Calculated properties

1. Hf4GaC3 (P6_3/mmc, hexagonal): MACE-MPA-0 (machine-learned potential) Voigt–Reuss–Hill shear modulus 122.8 GPa, modulus of elasticity (Hill average) 299.6 GPa, C11 395.7 GPa, C12 115.4 GPa, C13 96.29 GPa, C33 243.4 GPa
2. Na2YScTe4 (P2/m, monoclinic): PET-OMat-S (machine-learned potential) Voigt–Reuss–Hill shear modulus 17.60 GPa, modulus of elasticity (Hill average) 44.37 GPa, Voigt-Reuss-Hill Poisson ratio ν_VRH 0.260, polycrystalline longitudinal elastic wave velocity vl 3.418 km/s, vt (polycrystal) 1.945 km/s, Debye temperature (elastic) 205.4 K
3. Mn2FeGaN (P4/mmm, tetragonal): PET-OMat-S (machine-learned potential) (remark: doubtful: it relaxed to a cell whose proportions differ from the given one's by over 8%) Voigt–Reuss–Hill shear modulus 66.00 GPa, modulus of elasticity (Hill average) 165.9 GPa, C11 216.3 GPa, C12 56.74 GPa, C13 61.46 GPa, C33 231.2 GPa
4. PtPdCd4 (P4/mmm, tetragonal): PET-OMat-S (machine-learned potential) Voigt–Reuss–Hill shear modulus 9.49 GPa, modulus of elasticity (Hill average) 27.27 GPa, C11 84.29 GPa, C12 66.81 GPa, C13 65.86 GPa, C33 83.73 GPa
5. AuPd2InSn4 (P-3m1, trigonal): MACE-MPA-0 (machine-learned potential) Voigt–Reuss–Hill shear modulus 17.87 GPa, modulus of elasticity (Hill average) 49.27 GPa, C11 85.87 GPa, C12 60.51 GPa, C13 50.38 GPa, C33 116.9 GPa
6. MgCuZn2Se4 (I-42m): PET-OMat-S (machine-learned potential) Voigt–Reuss–Hill shear modulus 15.50 GPa, modulus of elasticity (Hill average) 42.41 GPa, C11 65.48 GPa, C12 46.53 GPa, C13 47.23 GPa, C33 68.86 GPa
7. GaAl3PSb3 (R3m): PET-OMAD-S (machine-learned potential) Voigt–Reuss–Hill shear modulus 27.81 GPa, modulus of elasticity (Hill average) 71.27 GPa, C11 94.21 GPa, C12 35.17 GPa, C13 30.43 GPa, C33 109.4 GPa
8. Zr4Mo3 (C2/m, monoclinic): PET-OMat-S (machine-learned potential) Voigt–Reuss–Hill shear modulus 34.15 GPa, modulus of elasticity (Hill average) 93.98 GPa, Voigt-Reuss-Hill Poisson ratio ν_VRH 0.376, polycrystalline longitudinal elastic wave velocity vl 4.631 km/s, vt (polycrystal) 2.063 km/s, Debye temperature (elastic) 258.4 K
9. TiNb2Ge2 (P4/mbm, tetragonal): PET-OMat-S (machine-learned potential) Voigt–Reuss–Hill shear modulus 94.03 GPa, modulus of elasticity (Hill average) 237.0 GPa, C11 276.1 GPa, C12 110.9 GPa, C13 110.7 GPa, C33 266.1 GPa
10. LaScOS2 (P4/nmm, tetragonal): MACE-MPA-0 (machine-learned potential) Voigt–Reuss–Hill shear modulus 40.22 GPa, modulus of elasticity (Hill average) 103.3 GPa, C11 142.6 GPa, C12 50.70 GPa, C13 48.91 GPa, C33 138.1 GPa
11. CaO6I2 (C2/c, monoclinic): MACE-MPA-0 (machine-learned potential) Voigt–Reuss–Hill shear modulus 10.02 GPa, modulus of elasticity (Hill average) 25.98 GPa, Voigt-Reuss-Hill Poisson ratio ν_VRH 0.296, polycrystalline longitudinal elastic wave velocity vl 2.839 km/s, vt (polycrystal) 1.527 km/s, Debye temperature (elastic) 198.4 K
12. Pd5Al (Pmmn): EAM (force field) Voigt–Reuss–Hill shear modulus 43.73 GPa, modulus of elasticity (Hill average) 120.3 GPa, Voigt-Reuss-Hill Poisson ratio ν_VRH 0.376, polycrystalline longitudinal elastic wave velocity vl 4.617 km/s, vt (polycrystal) 2.060 km/s, Debye temperature (elastic) 280.5 K
13. Nb4Ga2BC (P312, trigonal): PET-OMAD-S (machine-learned potential) Voigt–Reuss–Hill shear modulus 94.88 GPa, modulus of elasticity (Hill average) 237.8 GPa, maximum phonon frequency at Γ (simulation cell) 683.3 cm^-1, ΔE vs. P-31m order -0.249 meV/atom, Voigt-Reuss-Hill Poisson ratio ν_VRH 0.253, polycrystalline longitudinal elastic wave velocity vl 6.132 km/s
14. fluorite titanium dioxide: MACE-MPA-0 (machine-learned potential) Voigt–Reuss–Hill shear modulus 84.50 GPa, modulus of elasticity (Hill average) 226.3 GPa, relative energy E_rel (reference: Pbcn structure) 240.3 meV/atom, Voigt-Reuss-Hill Poisson ratio ν_VRH 0.339 [observed: TiO2 (phase not stated): Young's modulus = 283 GPa (298 K, isotropic average from single-crystal elastic constants); TiO2 (rutile, P42/mnm): Poisson's ratio = 0.28; TiO2 (tetragonal): shear modulus = 113 GPa (293 K, polycrystal average from single-crystal data)]
15. Ni2PbGa2 (P6_3/mmc, hexagonal): MACE-MPA-0 (machine-learned potential) Voigt–Reuss–Hill shear modulus 26.67 GPa, modulus of elasticity (Hill average) 71.78 GPa, C11 97.42 GPa, C12 65.36 GPa, C13 64.12 GPa, C33 119.8 GPa
16. Rb2SnBr2I2 (I4/mmm), on the lattice of Rb2GeBr2I2: PET-OMAD-S (machine-learned potential) Voigt–Reuss–Hill shear modulus 5.58 GPa, modulus of elasticity (Hill average) 15.55 GPa, C11 63.75 GPa, C12 10.60 GPa, C13 9.43 GPa, C33 38.16 GPa